DFT results

According to r2SCAN ΔSCF on r2SCAN+rVV10 geometries, a surface Zr atom (bonded to 6 O, and to F of the adsorbate; 1.5 Å below the adsorbate-free surface's top heavy atom) beside reacted XeF2 (split into Xe (with no bond to the surface) and 2 × F (on Zr)) on hydroxyl-covered monoclinic ZrO₂(-111) with a bridging OH density of 4.5 × 10¹⁴ cm⁻² (coverage 0.75 per nm²) (remark: its lab check passed, but had no case like this; its calibration, in a metal, may not carry over; other products may be lower; less sure for a transition metal in a compound) has a core-level Zr 3d5/2 binding energy (from the vacuum level of the adsorbate-free surface, calibrated to one measured line) of 185.98 eV.
According to RPBE ΔSCF on r2SCAN+rVV10 geometries, a Zr atom (bonded to 3 N and 5 C, and to N of the surface) of intact adsorbed ZrCp(NMe2)3 on bare TiN(100) (coverage 0.86 per nm²) (remark: its lab check passed, but had no case like this; its calibration, in a metal, may not carry over; less sure for a transition metal in a compound) has a core-level Zr 3d5/2 binding energy (from the Fermi level, calibrated to one measured line) of 180.72 eV.
At the HSE06 ΔSCF on r2SCAN+rVV10 geometries level, a Zr atom (in C7H12NOZr; bonded to O, N and 5 C, and to O of the surface) of the adsorbed product of the step O-Zr(C5H5)(NMe2)2* + H2O → O-Zr(C5H5)(NMe2)(OH)* + HNMe2 (earlier: ZrCp(NMe2)3 binds at O-H and loses NMe2 as HNMe2) on α-cristobalite SiO₂(101) surface with 4.9 single silanol groups per nm² (coverage 0.61 per nm²) (remark: its lab check passed, but had no case like this; its calibration, in a metal, may not carry over; the product may have lower forms; less sure for a transition metal in a compound) shows a core-level Zr 3d5/2 binding energy (from the vacuum level of the adsorbate-free surface, calibrated to one measured line) of 186.81 eV.
According to HSE06 ΔSCF on r2SCAN+rVV10 geometries, a Zr atom (bonded to 3 N and 5 C, and to Si of the surface) of intact adsorbed ZrCp(NMe2)3 on clean Si(100)-p(2×2) with buckled dimers (coverage 0.85 per nm²) (remark: its lab check passed, but had no case like this; partly dissociated, with a bond stretched by over 18%; its calibration, in a metal, may not carry over; less sure, as electrons probably drifted into a level that the hole pulls down; less sure for a transition metal in a compound) has a core-level Zr 3d5/2 binding energy (from the vacuum level of the adsorbate-free surface, calibrated to one measured line) of 186.25 eV.
At the PBEsol ΔSCF on r2SCAN+rVV10 geometries level, a Zr atom (in C6H18N3Zr; bonded to 3 N, and to 2 O of the surface) of the adsorbed product of the step O-H* + Zr(NMe2)4 → O-Zr(NMe2)3* + HNMe2 on hydroxylated wurtzite ZnO(0001), with 5.6 bridging OH per nm² (coverage 0.92 per nm²) (remark: its lab check passed, but had no case like this; the slab has an unscreened polarization field; the slab's own field lowers the top's lines by roughly 0.2 eV against the substrate's; its calibration, in a metal, may not carry over; the product may have lower forms; less sure for a transition metal in a compound) shows a core-level Zr 3d5/2 binding energy (from the vacuum level of the adsorbate-free surface, calibrated to one measured line) of 183.51 eV.
At the r2SCAN ΔSCF on r2SCAN+rVV10 geometries level, a Zr atom (in C9H17N2Zr; bonded to 2 N and 5 C, and to 2 O of the surface) of the adsorbed product of the step O-H* + ZrCp(NMe2)3 → O-Zr(C5H5)(NMe2)2* + HNMe2 on (0001)-oriented hexagonal La₂O₃ with a hydroxylated surface carrying 10.0 OH sites per nm² (coverage 0.83 per nm²) (remark: its lab check passed, but had no case like this; one of several forms of this termination; the surface is metastable, as it has a lower form; its calibration, in a metal, may not carry over; the product may have lower forms; a little less sure, as it converged slowly; less sure for a transition metal in a compound) shows a core-level Zr 3d5/2 binding energy (from the vacuum level of the adsorbate-free surface, calibrated to one measured line) of 184.49 eV.
According to HSE06 ΔSCF on r2SCAN+rVV10 geometries, a Zr atom (bonded to 4 N, and to O of the surface) of intact adsorbed Zr(NEtMe)4 on hydroxylated α-Al₂O₃(0001) slab carrying 15.3 bridging OH groups per square nanometer of surface (coverage 0.73 per nm²) (remark: its lab check passed, but had no case like this; its calibration, in a metal, may not carry over; less sure for a transition metal in a compound) has a core-level Zr 3d5/2 binding energy (from the vacuum level of the adsorbate-free surface, calibrated to one measured line) of 184.80 eV.
According to PBEsol ΔSCF on r2SCAN+rVV10 geometries, a Zr atom (bonded to 4 Cl, and to 2 Si and 3 Ni of the surface) of intact adsorbed ZrCl4 on bare NiSi (010) substrate (Pnma axes, b < a, c) (coverage 0.89 per nm²) (remark: its lab check passed, but had no case like this; the thin slab distorts; the surface is metastable, as it has a lower form; its calibration, in a metal, may not carry over; a bond of the surface opens; less sure for a transition metal in a compound) has a core-level Zr 3d5/2 binding energy (from the Fermi level, calibrated to one measured line) of 180.54 eV.
At the r2SCAN ΔSCF on r2SCAN+rVV10 geometries level, a Zr atom (bonded to 4 Cl, and to N of the surface) of intact adsorbed ZrCl4 on β-Si3N4(0001) with 6.0 NH2 and 6.0 NH per nm² (coverage 0.67 per nm²) (remark: its lab check passed, but had no case like this; its calibration, in a metal, may not carry over; less sure, as electrons probably drifted into a level that the hole pulls down; less sure for a transition metal in a compound) shows a core-level Zr 3d5/2 binding energy (from the vacuum level of the adsorbate-free surface, calibrated to one measured line) of 186.69 eV.
According to r2SCAN ΔSCF on r2SCAN+rVV10 geometries, a Zr atom (in C9H17N2Zr; bonded to 2 N and 5 C, and to 3 Ir of the surface) of reacted ZrCp(NMe2)3 (split into C9H17N2Zr (on Ir) and C2H6N (on Ir)) on pristine Ir(111) (coverage 0.98 per nm²) (remark: its lab check passed, but had no case like this; its calibration, in a metal, may not carry over; other products may be lower; less sure for a transition metal in a compound) has a core-level Zr 3d5/2 binding energy (from the Fermi level, calibrated to one measured line) of 180.08 eV.